1. MgRh2Sn4 [R-3m]: DFT (PBEsol) bulk modulus 82 GPa
2. orthorhombic Hf3ON [Fddd]: DFT (PBEsol) bulk modulus 207 GPa